First-principles data

Task: estimate the HSEsol+SOC result for a two-dimensional structure of monoclinic HfSn3S4Se4 (space group Cm) (layer count 1).
Answer: theoretical minimum direct band gap 1.246 eV

Task: estimate the HSE06+D3(BJ) result for a neutral niobium antisite on the tellurium site in tetragonal Nb2Te (space group P4/nmm) (24-atom host supercell).
Answer: D(E) averaged from about 0.4 eV below to about 0.4 eV above EF 0.488 states/eV per atom

Task: estimate the r2SCAN+rVV10 result for an antimony dopant on a tin site (site 1 of 2) in rhombohedral SnGe3Si (space group R3m) (sublattice concentration 1/6).
Answer: D(E) averaged from about 0.4 eV below to about 0.4 eV above EF 0.189 states/eV per atom

Task: estimate the HISS result for a substitutional gallium atom in gamma-nickel (sublattice concentration 1/27) (remark: doubtful: the cells may be in different spin or electronic states, so their differences needn't come from the stated change).
Answer: D(E) averaged from about 0.4 eV below to about 0.4 eV above EF 0.265 states/eV per atom, electron spin polarization in an energy window around EF -22.74 %, net spin magnetization integrated over the cell 22.25 μB and largest single-site spin moment (m_max) 1.105 μB

Task: estimate the vdW-DF-cx result for tetragonal MoIr4Rh2Ga (space group P4/mmm) (remark: doubtful: it includes the strain energy of another functional's geometry).
Answer: formation energy from the elements -0.31 eV per atom

Task: estimate the r2SCAN meta-GGA result for Ge substituting for Al in Zn7Al (space group Fm-3m) (1 in 4).
Answer: D(E) averaged from about 0.4 eV below to about 0.4 eV above EF 0.294 states/eV per atom

Q: What does r2SCAN+rVV10 give for the (100) surface of CaFeO3 (space group Pnma) (7.9 Å film)?
A: The D(E) averaged from about 0.2 eV below to about 0.2 eV above EF is 0.099 states/eV per atom, the electron spin polarization in an energy window around EF is 98.67 % and the largest single-site spin moment (m_max) is 3.332 μB.

Task: estimate the r2SCAN+SOC result for tetragonal Hf2MoRu (space group P4/mmm).
Answer: D(E) averaged from about 0.2 eV below to about 0.2 eV above EF 0.765 states/eV per atom and mean magnitude of the group velocity on the Fermi surface 5.365 10⁵ m/s